Computed values

MgBeSi2AsP3 (space group P1, #1); DFT-r2SCAN; direction-averaged hole mass m_h (harmonic mean): 0.363 m_0; G_Hill: 49.91 GPa; Hill Young's modulus E_H: 125.2 GPa; excess enthalpy over a mechanical mixture of I-4 MgBeSi2As4 and I-4 MgBeSi2P4: 3.253 meV/atom; ν_VRH: 0.254; speed of sound (longitudinal, polycrystalline): 7.397 km/s
Li4Si2TeSe4S (space group Cm, #8); WC; direction-averaged hole mass m_h (harmonic mean): 1.222 m_0
Ba3SrN2FBr (space group Pm, #6); DFT-r2SCAN (remark: doubtful); direction-averaged hole mass m_h (harmonic mean): 4.030 m_0
disodium diselenide (space group P6_3/mmc, #194); mTASK (remark: doubtful); direction-averaged hole mass m_h (harmonic mean): 1.005 m_0
ZrSnSSe3 (space group Pm), sheet, 2 layers; MS0; direction-averaged hole mass m_h (harmonic mean): 0.298 m_0
InGa5TeS5 (space group Cm, #8); r2SCAN+D3(BJ); direction-averaged hole mass m_h (harmonic mean): 0.469 m_0
KIBr (space group C2/m, #12); WC (remark: doubtful); direction-averaged hole mass m_h (harmonic mean): 1.626 m_0
InGaSeTe (space group P6_3mc, #186); r2SCAN+D3(BJ); direction-averaged hole mass m_h (harmonic mean): 0.236 m_0
Ga3AlPAs3 (space group Pmm2, #25); DFT-PBEsol; direction-averaged hole mass m_h (harmonic mean): 0.150 m_0
cadmium dibromide (space group R-3m, #166), two-dimensional structure, 1 layer; HSE06+D3 (remark: doubtful); direction-averaged hole mass m_h (harmonic mean): 0.980 m_0
CrPO5 (space group P4/n, #85); optPBE-vdW (remark: doubtful); direction-averaged hole mass m_h (harmonic mean): 4.841 m_0
Mg6S4TeSe (space group P1); HSEsol; direction-averaged hole mass m_h (harmonic mean): 0.669 m_0
CdZn4S4Se (space group I-4m2, #119); MS-B86bl; direction-averaged hole mass m_h (harmonic mean): 0.378 m_0
K2Na2HgAs2 (space group R-3m, #166); DFT-r2SCAN; direction-averaged hole mass m_h (harmonic mean): 1.167 m_0
CdHg2Zn3Te6 (space group P31m, #157); DFT-PBEsol (remark: doubtful: the gap is so narrow that the bands may be inverted); direction-averaged hole mass m_h (harmonic mean): 0.077 m_0
MgTa2Se3S (space group Pmn2_1, #31); DFT-r2SCAN; direction-averaged hole mass m_h (harmonic mean): 0.594 m_0; G_Hill: 53.33 GPa; Hill Young's modulus E_H: 132.4 GPa; excess enthalpy over a mechanical mixture of Pnnm MgTa2S4 and Pnnm MgTa2Se4: 7.933 meV/atom; ν_VRH: 0.242; speed of sound (longitudinal, polycrystalline): 4.478 km/s
Ga2SSe2 (space group Cm); GLLB-SC; direction-averaged hole mass m_h (harmonic mean): 0.872 m_0
CaMgC3 (space group Pmn2_1, #31); DFT-PBEsol; direction-averaged hole mass m_h (harmonic mean): 1.284 m_0; G_Hill: 27.29 GPa; Hill Young's modulus E_H: 72.98 GPa; highest zone-center phonon frequency of the computed cell: 1763 cm-1; ν_VRH: 0.337; speed of sound (longitudinal, polycrystalline): 6.917 km/s
WSSe (space group Pm, #6), two-dimensional structure, 1 layer; rVV10; direction-averaged hole mass m_h (harmonic mean): 0.449 m_0
H3CdSI3 (space group P1); r2SCAN+rVV10 (remark: doubtful); direction-averaged hole mass m_h (harmonic mean): 0.983 m_0
SrAl2Te4 (space group P4/nbm, #125); DFT-r2SCAN; direction-averaged hole mass m_h (harmonic mean): 0.570 m_0
Sr4Ag4TeS3Br4 (space group I4mm, #107); DFT-r2SCAN; direction-averaged hole mass m_h (harmonic mean): 0.782 m_0
Ca2CrSbO6 (space group P2_1/c, #14); WC (remark: doubtful); direction-averaged hole mass m_h (harmonic mean): 2.442 m_0
K2MnH6 (space group Fm-3m, #225); DFT-HSE06 (remark: doubtful); direction-averaged hole mass m_h (harmonic mean): 2.909 m_0
B5P2AsSb2 (space group C2, #5); SG4; direction-averaged hole mass m_h (harmonic mean): 0.304 m_0
Mg4MnSTe4 (space group I-4); DFT-r2SCAN (remark: doubtful); direction-averaged hole mass m_h (harmonic mean): 0.611 m_0
Be2Ge2PAs3 (space group C2, #5); DFT-r2SCAN; direction-averaged hole mass m_h (harmonic mean): 0.205 m_0; G_Hill: 60.97 GPa; Hill Young's modulus E_H: 146.1 GPa; ν_VRH: 0.198; speed of sound (longitudinal, polycrystalline): 5.977 km/s; S-wave velocity of the polycrystalline material: 3.668 km/s
nickel(IV) oxide (space group P6_3mc, #186), two-dimensional structure, 4 layers; r2SCAN+D3(BJ) (remark: doubtful: two programs disagree under rVV10); direction-averaged hole mass m_h (harmonic mean): 2.824 m_0
Sb4SiSe2S6 (space group R3m, #160); DFT-r2SCAN; direction-averaged hole mass m_h (harmonic mean): 0.664 m_0; median optical transition energy E_med: 3.759 eV; excess enthalpy over a mechanical mixture of F-43m Sb4SiSe8 and F-43m Sb4SiS8: 2.404 meV/atom
K2AgAuZrTe4 (space group C222, #21); SCAN+rVV10; direction-averaged hole mass m_h (harmonic mean): 0.682 m_0; excess enthalpy over a mechanical mixture of C222 K2Ag2ZrTe4 and C222 K2Au2ZrTe4: 1.430 meV/atom
AlGeTe3 (space group P-31m); r2SCAN-L; direction-averaged hole mass m_h (harmonic mean): 0.364 m_0
CrAsTe (space group Pca2_1, #29); DFT (LDA) (remark: doubtful); direction-averaged hole mass m_h (harmonic mean): 0.361 m_0